First-principles data

BaLaAlO4 (space group Imma, No. 74) by GGA-PBEsol => heat of formation -2.92 eV/atom
Cd3GeS3Te (space group Amm2, No. 38), constrained to the Cd3SnS3Te lattice by r2SCAN meta-GGA => computed energy gap 0.30 eV
CoIrPt4Al8 (space group C2/m, No. 12), biaxially strained by -0.8% in the (010) plane by PET-OMAD-S (machine-learned potential) => average volume per atom 14.6 Å3/atom
Ir2B3 (space group P6_3/mmc, No. 194) by DFT-LDA => average volume per atom 10.0 Å3/atom